First-principles data

- TlBiMo2O6 (Pmm2), -3% biaxial strain in the (100) plane: rev-vdW-DF2 (remark: doubtful) energy relative to the unstrained cell 28.60 meV/atom
- ScAu2CrO4 (P-3m1): PBE largest spin moment on one atom 2.886 μB
- rock-salt MgS (Fm-3m): GW (G₀W₀@PBE) calculated smallest direct gap 5.034 eV
- ReO3-type WO₃, (110) biaxial strain, ε = +1.6%: r2SCAN (remark: without LO-TO splitting) top optical phonon 592 cm⁻¹
- Ga₈CoY₂ (#123): PBE energy of formation -0.49 eV per atom
- Sn₃SSe₂ (#65): PBEsol volume 25.6 Å³ per atom
- CoMn (#166), uniaxial strain ε = -1% along [112̄0]: PBE (remark: doubtful) net moment 0.32 μB per atom
- Mo₂NbCrC₂ (#156): PBEsol density 8.327 g/cm³, mean distance to the nearest neighbour 2.067 Å, lattice constant a 3.012 Å, lattice constant c 9.158 Å, mean distance from the Cr site to its 3 nearest neighbours 1.987 Å
- VMoTi₂Si₄ (#25): PBE volume 14.5 Å³ per atom
- BaIn2P2 (P63/mmc): PBEsol elastic constant C44 32.58 GPa, Poisson's ratio (Hill average) 0.242, longitudinal speed of sound in a polycrystal 4.329 km/s, transverse speed of sound in a polycrystal 2.525 km/s, elastic Debye temperature 277.2 K
- chloromagnesite (MgCl₂): PBE+D3(BJ) energy relative to the octahedral (1T) structure 0.070 meV/atom
- Si₄GeSn₃ (#35), (001) biaxial strain, ε = +1.6%: r2SCAN lattice constant a 8.370 Å, lattice constant b 8.480 Å, lattice constant c 5.855 Å, density 4.324 g/cm³, mean distance to the nearest neighbour 2.507 Å, shortest distance from Ge to its first shell of neighbours 2.474 Å